First-principles data

MnAl2O4 [#91] by r2SCAN+U (remark: without scattering by spins) => lattice thermal conductivity along a at 300 K by the Boltzmann equation in r2SCAN+U 16.76 W/(m K), lattice thermal conductivity along b at 300 K by the Boltzmann equation in r2SCAN+U 16.76 W/(m K), lattice thermal conductivity along c at 300 K by the Boltzmann equation in r2SCAN+U 18.36 W/(m K), lattice thermal conductivity in its best direction at 300 K by the Boltzmann equation in r2SCAN+U 18.36 W/(m K), mean lattice thermal conductivity with one isotope of each element at 300 K by the Boltzmann equation in r2SCAN+U 17.30 W/(m K)
Mg3VO4 [#166] by r2SCAN+U (remark: without scattering by spins) => lattice thermal conductivity along a at 300 K by the Boltzmann equation in r2SCAN+U 32.65 W/(m K), lattice thermal conductivity along b at 300 K by the Boltzmann equation in r2SCAN+U 32.65 W/(m K), lattice thermal conductivity along c at 300 K by the Boltzmann equation in r2SCAN+U 21.35 W/(m K), lattice thermal conductivity in its best direction at 300 K by the Boltzmann equation in r2SCAN+U 32.65 W/(m K), mean lattice thermal conductivity with one isotope of each element at 300 K by the Boltzmann equation in r2SCAN+U 31.33 W/(m K)
SrMg30NiO32 [#123] by r2SCAN+U (remark: without scattering by spins) => lattice thermal conductivity along a at 300 K by the Boltzmann equation in r2SCAN+U 16.07 W/(m K), lattice thermal conductivity along b at 300 K by the Boltzmann equation in r2SCAN+U 16.07 W/(m K), lattice thermal conductivity along c at 300 K by the Boltzmann equation in r2SCAN+U 16.23 W/(m K), lattice thermal conductivity in its best direction at 300 K by the Boltzmann equation in r2SCAN+U 16.23 W/(m K), mean lattice thermal conductivity with one isotope of each element at 300 K by the Boltzmann equation in r2SCAN+U 16.52 W/(m K)
Li2Ni3TiO8 [P212121] by r2SCAN+U (remark: without scattering by spins) => lattice thermal conductivity along a at 300 K by the Boltzmann equation in r2SCAN+U 9.61 W/(m K), lattice thermal conductivity along b at 300 K by the Boltzmann equation in r2SCAN+U 8.84 W/(m K), lattice thermal conductivity along c at 300 K by the Boltzmann equation in r2SCAN+U 8.40 W/(m K), lattice thermal conductivity in its best direction at 300 K by the Boltzmann equation in r2SCAN+U 9.61 W/(m K), mean lattice thermal conductivity with one isotope of each element at 300 K by the Boltzmann equation in r2SCAN+U 9.04 W/(m K)